First-principles data

Calculations on a freestanding (101)-oriented rutile GeO2 (P42/mnm) film 6 cation layers thick (2×1 periodicity, peroxide formed by adding 2 O to each face per 46 Å² cell) with r2SCAN on r2SCAN+rVV10 geometries (remark: not checked against measurements) yield a surface energy γ (mean of both faces, relative to the crystal and free O2 at 0 K) of 2.2 J/m^2, a 0 K formation energy E_f relative to bulk rutile (P42/mnm) and O2(g) of 530.4 meV per cation, an adsorption energy per O atom as peroxide, relative to the bare film and O2 (negative if favorable) of 0.593 eV and an abs. face-to-face vacuum-level offset of 0.00 eV.

Calculations on a substrate-free HfO2 film 6 cation layers thick, cut parallel to the (110) plane of the tetragonal P42/nmc crystal (hkl for a 3.6 × 3.6 × 5.2 Å cell, 2 O_ads (peroxo) per 26 Å² cell per side) with r2SCAN on r2SCAN+rVV10 geometries (remark: not checked against measurements; it may have no barrier to the lower form; only metastable) yield a surface energy γ (mean of both faces, relative to the crystal and free O2 at 0 K) of 1.9 J/m^2, an excess energy over the bulk monoclinic (P21/c) polymorph and free O2 molecules at 0 K of 666.2 meV per cation and an abs. face-to-face vacuum-level offset of 0.01 eV.

Calculations on an unsupported (0001) film of hexagonal (P-3m1) La2O3, 6 cation layers thick (hkl in the 3.9 × 3.9 × 6.1 Å cell setting, 2×2 surface supercell, pristine surfaces) with LDA on r2SCAN+rVV10 geometries (remark: not checked against measurements) yield a surface energy γ (mean of both faces) of 1.0 J/m^2, a film energy relative to the bulk hexagonal (P-3m1) phase of 268.6 meV per cation and an abs. face-to-face vacuum-level offset of 0.00 eV.

With RPBE on rescaled PBEsol geometries, we obtain for the (20-21) surface of Co (P63/mmc) (unreconstructed, terrace ending in a close pair of planes, vicinal to (10-10), second lowest-energy edge termination in PBEsol, whose least coordinated atom is Co with 6 neighbours) (remark: not checked against measurements) a surface energy γ of 2.4 J/m^2. Experimentally, Co (Fm-3m) has a mean surface energy of 1.95 J/m² (solid at melting point).